Q: What does DFT-HSE06 give for a La substitutional on Sc in Al7ScN8 in Cm (an ordered alloy, with the pure elements as reservoirs) (remark: a hybrid suits this metal reservoir poorly; not checked against measurements)?
A: The defect formation enthalpy with the Fermi energy at midgap is 3.54 eV, the preferred defect charge q with the electron chemical potential at mid-gap is 0.00 e, the formation energy E_f of the defect with charge +2 for a Fermi level at the top of the valence band is 2.40 eV, the formation energy E_f of the defect with charge +1 for a Fermi level at the top of the valence band is 2.58 eV and the formation energy E_f of the defect with charge 0 for a Fermi level at the top of the valence band is 3.54 eV.

Task: estimate the rev-vdW-DF2 with HSE06 band edges result for interstitial C in rutile GeO2 in P42/mnm (with the pure elements as reservoirs) (remark: a lower state may be missing; an unsure finite-size correction; not checked against measurements).
Answer: defect formation enthalpy with the Fermi energy at midgap 3.46 eV and preferred defect charge q with the electron chemical potential at mid-gap 4 e

Task: estimate the r2SCAN with HSE06 band edges result for a Mo substitutional on B in zinc blende BP in F-43m (with the pure elements as reservoirs) (remark: not converged with the cell's size; not checked against measurements).
Answer: defect formation enthalpy with the Fermi energy at midgap 5.00 eV and preferred defect charge q with the electron chemical potential at mid-gap 0.00 e

Q: What does r2SCAN+rVV10 with HSE06 band edges give for Cl in an interstitial position in AlSb (with the pure elements as reservoirs) (remark: a lower state may be missing; not checked against measurements)?
A: The defect formation enthalpy with the Fermi energy at midgap is 0.05 eV and the preferred defect charge q with the electron chemical potential at mid-gap is -1 e.

Q: What does r2SCAN with HSE06 band edges give for Ag in an interstitial position in C40 MoSi2 (with the pure elements as reservoirs) (remark: an unsure finite-size correction; a lower state may be missing; not checked against measurements)?
A: The defect formation enthalpy with the Fermi energy at midgap is 7.39 eV and the preferred defect charge q with the electron chemical potential at mid-gap is 1 e.

Task: estimate the rev-vdW-DF2 with HSE06 band edges result for a Ni substitutional on Ge in zinc blende GeSi (with the pure elements as reservoirs) (remark: not checked against measurements).
Answer: defect formation enthalpy with the Fermi energy at midgap 1.02 eV and preferred defect charge q with the electron chemical potential at mid-gap -1 e

Task: estimate the rev-vdW-DF2 with HSE06 band edges result for a B substitutional on Se in ZnSe (with the pure elements as reservoirs) (remark: not checked against measurements).
Answer: defect formation enthalpy with the Fermi energy at midgap 5.27 eV and preferred defect charge q with the electron chemical potential at mid-gap -1 e

Q: What does rev-vdW-DF2 with HSE06 band edges give for Al in an interstitial position in ZrHfO4 in P21 (an ordered alloy, with the pure elements as reservoirs) (remark: a lower state may be missing; not checked against measurements)?
A: The defect formation enthalpy with the Fermi energy at midgap is 0.34 eV and the preferred defect charge q with the electron chemical potential at mid-gap is 3 e.